Computed values

the Pb4Se5Sn(100) surface (C2/m, monoclinic) (12.4 Å thick film) was studied in r2SCAN-L (remark: doubtful: it includes the strain energy of another functional's geometry), where its surface energy equals 0.36 J/m².
the CoSiZr(010) surface (Pnma, orthorhombic) (3.8 Å thick film) was studied in DFT (LDA) (remark: doubtful: it includes the strain energy of another functional's geometry), where its surface energy equals 2.66 J/m².
The (100) surface of TiB (Cmcm) (8.1 Å film) was studied in PET-MAD-S 1.6 (machine-learned potential), where its surface energy equals 3.66 J/m².
the Al2Co2Ti(110) surface (I4mm, tetragonal) (11.9 Å thick film) was studied in DFT-r2SCAN, where its surface energy equals 2.12 J/m².
the scandium(III) telluride(0001) surface (R-3c, rhombohedral) (9.9 Å thick film) was studied in DFT-HSE06 (remark: doubtful: it includes the strain energy of another functional's geometry), where its surface energy equals 0.01 J/m².
Within DFT-HSE06, the (110) surface of VO2 (Cmcm) (9.3 Å film) (remark: doubtful: it includes the strain energy of another functional's geometry) is found to have a surface energy of 1.16 J/m².
Within BEEF-vdW, the (10-10) surface of Pb2Sn4S3Se3 (P-3m1) (3.6 Å film) (remark: doubtful: it includes the strain energy of another functional's geometry) is found to have a surface energy of 0.36 J/m².
Within DFT-PBEsol, the MoNbW2(110) surface (Fm-3m, cubic) (4.5 Å thick film) is found to have a surface energy of 3.13 J/m².
the Al4NiRh2(0001) surface (R-3m, rhombohedral) (13.3 Å thick film) was studied in SevenNet-l3i5 (machine-learned potential), where its surface energy equals 1.24 J/m².
The (100) surface of CaPdAgSi2 (I-4m2) (4.2 Å film) was studied in rMS-RPBEl (remark: doubtful: it includes the strain energy of another functional's geometry), where its surface energy equals 0.97 J/m².
Within DFT-PBEsol, the Br3KSr(110) surface (Cmcm, orthorhombic) (12.6 Å thick film) is found to have a surface energy of 0.28 J/m².
Within DFT-PBEsol, the GaPd2Sr2(100) surface (Fdd2, orthorhombic) (5.1 Å thick film) is found to have a surface energy of 0.93 J/m².